Computed values

r2SCAN gives the (110) surface plane of TaP (tantalum monophosphide) (space group I4_1md, tetragonal) (7.1 Å film) a surface formation energy of 2.4 J/m².

HSEsol gives an ultrathin sheet of Al2TeSe (remark: doubtful) an ionization potential (IP) of 6.1 eV.

PBEsol predicts that In2Ga2As2SbP (space group Pm, monoclinic) (remark: doubtful) has an elastic Debye temperature θD of 272.6 K.

PBEsol predicts that the LiBeAs(100) surface (space group P4/nmm, tetragonal) (11.2 Å film) has an electron affinity χ of 3.0 eV.

r2SCAN+rVV10 predicts that an ultrathin sheet of brucite-type H2FeO2 (3 layers) has an electron affinity χ of 1.0 eV.

PBE gives BeCd2HgSe4 (space group Pm) a cell volume per atom of 26 Å3/atom.

LDA gives Zn2Cd3S4Te (space group I-4m2) a theoretical widest gap in the density of states around EF of 0.262 eV and a theoretical E_gap (HOMO-LUMO) of 0.262 eV.

When SnS2 (P-3m1) is measured, the electron affinity is 4.24 eV. HSE06 predicts that a sheet of 2H-SnS2 (space group P-3m1) (2 layers) has an electron affinity χ of 5.0 eV.

r2SCANh gives a neutral N vacancy (site 2 of 8) in SnGe3Si2N8 (space group Pm) (28-atom cell) (remark: doubtful: the moment doesn't fit the electron count, so bands are partly filled on this k-mesh) a theoretical widest gap in the density of states around EF of 0.833 eV, a theoretical E_gap (HOMO-LUMO) of 0.000 eV, a total magnetic moment per cell of 0.750 Bohr magnetons and a maximum atom-resolved spin moment of 0.066 Bohr magnetons.

r2SCAN predicts that Ti2TaNbV2N6 (space group C2, monoclinic) has a density of states within about 0.4 eV of the Fermi energy of 0.528 states/eV per atom and an enthalpy of mixing ΔH_mix from the Imm2 end members TiNbVN3 and TiTaVN3 of -2.324 meV/atom.

PBE predicts that a P atom occupying a N lattice site (next to 3 Ta and 3 W) in TaW2CN2 (space group Cm, monoclinic) (16.7% P) has a density of states within about 0.4 eV of the Fermi energy of 0.283 states/eV per atom.

As measured, CuInSe2 (chalcopyrite, I-42d) has an electron affinity of 4.58 eV (300 K). PBE predicts that the alpha-copper indium selenide(110) surface (4.2 Å film) has an electron affinity χ of 4.1 eV.

HSE06@PBE gives a neutral Ge antisite on the Si site (4-fold site) in Si5C4Ge (space group I-4, tetragonal) (40-atom cell) a theoretical widest gap in the density of states around EF of 1.660 eV and a theoretical E_gap (HOMO-LUMO) of 1.660 eV.

r2SCAN predicts that a neutral native H interstitial in LuSH (space group P4/nmm, tetragonal) (24-atom cell, from the pure elements) (remark: doubtful: the cell, or its vacuum, may be too small for this result) has an E_f of 2.2 eV.

MACE-MPA-0 (machine-learned potential) predicts that the NiAs-type palladium monoantimonide(10-10) surface (10.6 Å film) has a surface formation energy of 0.6 J/m².

PBE predicts that the HfMoAs4(010) surface (space group Cm, monoclinic) (10.1 Å film) has an E_vac − EF of 4.4 eV.

MACE-MPA-0 (machine-learned potential) gives a neutral Sc antisite on the In site (site 1 of 2) in YSc2In2N5 (space group R3m, rhombohedral) (30-atom cell, from the pure elements) an E_f of -4.4 eV.

PBE predicts that a (11-20) film of NbN (about 9 Å thick, with Sc for the outermost Nb) has a theoretical energy gap of 0.0 eV.

PBE gives a Co atom occupying a Cr lattice site in HfZr2CrN4 (space group R3m, rhombohedral) (1 in 4) (remark: doubtful) a lattice constant a of 3.204 Å, a length of lattice vector c of 30.31 Å, a ⟨d⟩ from the doped site to its 6 NNs of 2.231 Å and a change in cell volume per atom of 0.610 %.

PBE predicts that the NiAl2(001) surface (space group Immm, orthorhombic) (8.0 Å film) has an avg. NN distance rNN of 2.570 Å, a height difference between the highest and lowest nuclei in the film of 6.725 Å and a separation of the closest pair of atoms of 2.555 Å.

r2SCAN+D3(BJ)-ATM predicts that Cl substituting for Se (site 2 of 5) in Cd3Mg3SSe5 (space group P3m1) (1 in 20) (remark: doubtful) has a substitution energy E_sub of 0.8 eV.

PBEsol gives the (110) surface of NiRu (space group P4/mmm) (7.2 Å film) a density of states within about 0.2 eV of the Fermi energy of 1.717 states/eV per atom.

PBE+D3(BJ) predicts that Bi2Sb4Se6Te3 (space group C2/m) has a cell volume per atom of 29 Å3/atom.

PBEsol predicts that a neutral As-on-P antisite in Al4AsP3 (space group P-43m) (32-atom cell) has a mean outward relaxation of the nearest neighbours around the defect of 0.063 Å and a greatest distance moved by any host atom of 0.063 Å.

PBEsol predicts that HfTa2MoW2C6 (space group Pm, monoclinic) (remark: doubtful: the cell and its end members may not have kept one structure) has an enthalpy of mixing ΔH_mix from the Pm end members HfTa2Mo3C6 and HfTa2W3C6 of 0.307 meV/atom.

PBE gives an Al atom occupying a Si lattice site (3-fold site) in Si2CGe (space group R3m, rhombohedral) (1 in 14) a lattice constant a of 3.421 Å, a length of lattice vector c of 18.22 Å, a ⟨d⟩ from the doped site to its 3 NNs of 2.150 Å and a change in cell volume per atom of 0.745 %.

MACE-MPA-0 (machine-learned potential) gives ZnCdHfSnO6 (space group R3, rhombohedral) a bulk modulus B0 of 171 GPa.

PBEsol predicts that HfZrTiSiO8 (space group Imm2) has a density ρ of 6.077 g/cm^3, an avg. NN distance rNN of 1.877 Å, a lattice constant a of 6.499 Å, a cell parameter along the b axis of 6.566 Å, a length of lattice vector c of 6.066 Å and a mean Ti–neighbor distance (6 nearest neighbors) of 1.974 Å.

RPBE predicts that a Ge atom occupying a P lattice site in Al5PAs4 (space group R3m, rhombohedral) (1 in 4) (remark: doubtful) has a total magnetic moment per cell of 0.496 Bohr magnetons and a maximum atom-resolved spin moment of 0.098 Bohr magnetons.

PBE gives a neutral Sb-on-Se antisite (site 2 of 2) in a sheet of BiSb3Te4Se2 (20-atom cell, from the pure elements) (remark: doubtful) an E_f of 1.1 eV.

PBEsol predicts that Ni6CuIn2Au3 (space group Pmm2) (remark: doubtful: the cell and its end members may not have kept one structure) has an enthalpy of mixing ΔH_mix from the Pmm2 end members Ni6CuIn5 and Ni6CuAu5 of -34.39 meV/atom.

PBEsol predicts that a N atom occupying a S lattice site in PaSO (space group F-43m, cubic) (1 in 8) has a substitution energy E_sub of -3.3 eV.